First-principles data

gaseous WOI2 (10 Pa in 100 Pa of N2) was studied in unimolecular rate theory on ωB97M(2)//PBE0-D3(BJ) (remark: the same calculation in ωB97M-V missed its lab check on main-group rates), where its log10 of an upper bound on the total one-step unimolecular decomposition rate in s⁻¹ (100 °C) equals -31.7, its log10 of an upper bound on the total one-step unimolecular decomposition rate in s⁻¹ (200 °C) equals -22.4, its log10 of an upper bound on the total one-step unimolecular decomposition rate in s⁻¹ (300 °C) equals -16.5 and its log10 of an upper bound on the total one-step unimolecular decomposition rate in s⁻¹ (400 °C) equals -12.3.
Within RPBE//r2SCAN+rVV10, the reaction GaCl2* → GaCl* + Cl* (decomposition of an adsorbed fragment; the group's Cl moves to a surface Si atom that is three or more bonds from its site, and its Ga atom bonds to a surface Si atom that is two bonds from its site) at the two atoms of one dimer (Si-GaCl2 and Si-Cl) on otherwise unpassivated Si(001)-(2×1) (2.36 nm² cell) (remark: not checked against measurements; the reference surface isn't in its lowest form) is found to have a reaction energy (to the product, at the best site found) of -0.85 eV.
the reaction BH2OC(CH3)(CHC(CH3)(O))* → BHOC(CH3)(CHC(CH3)(O))* + H* on Cu(111) was studied in RPBE//rev-vdW-DF2 (remark: the reactant is unbound in this method, so this means little), where its activation barrier from the adsorbed reactant equals 0.59 eV.
An In atom (bonded to 6 O at 2.07 to 2.51 Å) in a-In–Ga–Zn–O with cation ratio In:Ga:Zn = 3:1:1 (defect-free, quenched sample 1) was studied in LAK on r2SCAN geometries (remark: such values missed their lab check, which had only other elements; a learned potential made the glass), where its quadrupole coupling C_Q of ¹¹⁵In equals -299 MHz.
Interstitial O in 4H-SiC [P63mc] (4H polytype, charge -1, spin 1/2, about Cs symmetry, nucleus: C with 4 Si at 1.89 to 1.90 Å, 3.52 Å from the atom with the most spin, mean of 2 alike) was studied in PBEsol on HSE06 geometries (remark: this charge is never the stable one; probably depends on the cell's size), where its isotropic ¹³C hyperfine coupling a equals 44.5 MHz, its axial ¹³C hyperfine coupling b (A∥ = a + 2b) equals 0.09 MHz and its net spin on the atom (in its Voronoi cell) equals 0.009 electrons.
Within transition-state theory on rev-vdW-DF2//r2SCAN+rVV10, the reaction N-H* + Mo(MeCp)(CO)2(NO) → N-Mo(CO)2(NO)* + MeCpH (Mo(MeCp)(CO)2(NO) = dicarbonyl(methylcyclopentadienyl)(nitrosyl)molybdenum) at a full inhibitor layer of acetic acid (bound by AcOH + NH2* → C2H3O2* + NH3; 4.3 per nm²), less one molecule per cell, on a-Si3N4 slab terminated by NH2 (4.3 nm⁻²) and NH (4.3 nm⁻²) (1.16 nm² cell, gas at 10 Pa) (remark: not checked against measurements; its edge-sharing tetrahedra may be unusually reactive; one patch of a glass that a learned potential made; the slab has a lower form; with estimated vibrations) is found to have a log10 of the net rate per site in s⁻¹, ignoring competing reactions (150 °C) of -21.9, a log10 of the net rate per site in s⁻¹, ignoring competing reactions (250 °C) of -18.2 and a log10 of the net rate per site in s⁻¹, ignoring competing reactions (350 °C) of -15.6.
Within HSE06 on r2SCAN geometries, an O atom (neighbours Ga at 1.85 Å (which has 4 O), Ga at 1.87 Å (5 O), Ga at 2.20 Å (5 O); 2.36 Å from the defect) at interstitial H (charge 0; as H on metal; nearest metals Zn at 2.0 Å, Ga at 2.1 Å, Ga at 2.6 Å, Ga at 2.9 Å and Ga at 3.2 Å) in a-In–Ga–Zn–O with cation ratio In:Ga:Zn = 1:4:1 (remark: a learned potential made the glass; this form is never the stable one in HSE06) is found to have an isotropic ¹⁷O hyperfine coupling of -16.2 MHz, a principal ¹⁷O hyperfine value (smallest in size) of -6.3 MHz, a principal ¹⁷O hyperfine value (middle in size) of -6.5 MHz and a principal ¹⁷O hyperfine value (largest in size) of -35.8 MHz.
the reaction BHOC(CH3)(CHC(CH3)(O))* → BOC(CH3)(CHC(CH3)(O))* + H* on Ni(111) was studied in rev-vdW-DF2 (remark: this method missed its lab check), where its activation barrier from the adsorbed reactant equals 0.25 eV.
Within transition-state theory on r2SCAN+rVV10, the reaction MoOCl4 → MoOCl3* + Cl* at a full inhibitor layer of acetic acid (bound by AcOH → C2H3O2* + ½ H2; 7.4 per nm²) on W(110) (clean surface) (1.48 nm² cell, gas at 10 Pa) (remark: not checked against measurements; each molecule is taken to wait as the bound ion; from a constrained structure, not a true saddle; the adsorbed precursor is ionized, so this holds only at about one per cell; the inhibitors move aside, over an unknown barrier; the product can fall back, so it assumes a further step that takes 1 s; the top may be a constrained point on the way into the layer; with estimated vibrations) is found to have a log10 of the net rate per site in s⁻¹, ignoring competing reactions (250 °C) of -12.9, a log10 of the net rate per site in s⁻¹, ignoring competing reactions (400 °C) of -9.3 and a log10 of the net rate per site in s⁻¹, ignoring competing reactions (550 °C) of -8.0.
Within r2SCAN + SOC + Boltzmann transport with a constant mean free path, Ti2Cd [I4/mmm] (r2SCAN structure) (remark: the same calculation in r2SCAN missed its lab check) is found to have an apparent carrier density from the size of the mean Hall coefficient at 295 K of 2.04 ×10²² cm⁻³ and a Hall mobility at 295 K per nm of mean free path of 1.56 cm²/(V s).
Within r2SCAN+rVV10, a C atom (in a molecule with no bond to the surface; bonded to 3 H and C; one of 6 alike) of intact adsorbed 2,2,6,6-tetramethyl-3,5-heptanedione (enol) on α-cristobalite SiO2(101) with 4.9 single silanols per nm² (coverage 0.61 per nm²) is found to have a bond length C-H of 1.09 Å, a bond length C-C of 1.54 Å and a height above the adsorbate-free surface's top heavy atom of 1.6 Å.
Within scalar-relativistic r2SCAN, the O–Fe pair (neutral atoms, isolated) (lowest electronic state found, classical scattering by the repulsive part of the potential, O striking Fe at rest, by laboratory energy) (remark: not checked against measurements) is found to have a nuclear stopping cross section (at 129 eV) of 86.4 eV Å², a nuclear stopping cross section (at 386 eV) of 154 eV Å², a nuclear stopping cross section (at 1286 eV) of 260 eV Å² and a nuclear stopping cross section (at 3859 eV) of 337 eV Å².
Within harmonic transition-state theory on optB88-vdW//rev-vdW-DF2, the fragmentation of Ta(CH3C(CH2)CH3)F4 into TaF4 and CH3C(CH2)CH3 (all adsorbed) on the aluminum-terminated (110) facet of Al3Ta (remark: the same calculation in rev-vdW-DF2 missed its lab check on barriers; the barrier may be too low, as DFT didn't follow the whole path) is found to have a log10 of the forward rate constant in s⁻¹ (200 °C) of 4.5, a log10 of the forward rate constant in s⁻¹ (300 °C) of 6.0, a log10 of the forward rate constant in s⁻¹ (400 °C) of 7.1 and a log10 of the backward rate constant in s⁻¹ (300 °C, per site at unit coverages) of 4.4.
Within r²SCAN, v(Zn)-mediated Al(Zn) diffusion in wurtzite zinc oxide (path: the lowest for long-range travel within one plane, charge -1) (remark: a rival form or path lies close; not checked against measurements) is found to have a migration barrier at a hydrostatic volume change of -1.5% of 1.800 eV, a migration barrier at a hydrostatic volume change of +1.5% of 1.939 eV, a migration barrier at -2% biaxial strain in the (001) plane of 1.689 eV, a migration barrier at +2% biaxial strain in the (001) plane of 2.041 eV, a migration barrier at -1% strain under uniaxial stress along [100] in the most favourable orientation of 1.797 eV and a migration barrier at +1% strain under uniaxial stress along [100] in the most favourable orientation of 1.849 eV.
Dichlorobis(cyclopentadienyl)hafnium adsorbed on a full inhibitor layer of bis(dimethylamino)dimethylsilane (bound by SiMe2(NMe2)2 + H* → SiC4H12N* + C2H7N; 1.7 per nm²), less one molecule per cell, on OH-terminated amorphous HfO2 (6.7 OH nm⁻²) (1.19 nm² cell) was studied in transition-state theory on optB88-vdW//r2SCAN+rVV10 (remark: not checked against measurements; one patch of a glass that a learned potential made; with estimated vibrations), where its Arrhenius activation energy of molecular desorption (250 °C) equals 1.44 eV, its log10 of the rate constant of molecular desorption in s⁻¹ (150 °C) equals 0.5, its log10 of the rate constant of molecular desorption in s⁻¹ (250 °C) equals 3.8 and its log10 of the rate constant of molecular desorption in s⁻¹ (350 °C) equals 6.0.
acac(ads) + NH3(ads) → Hacac(ads) + NH2(ads) on Ru(10-15) (Hacac: acetylacetone (enol), acac: acetylacetonate) was studied in optB88-vdW//rev-vdW-DF2 (remark: the same calculation in rev-vdW-DF2 missed its lab check), where its activation barrier from the separately adsorbed reactants equals 0.90 eV.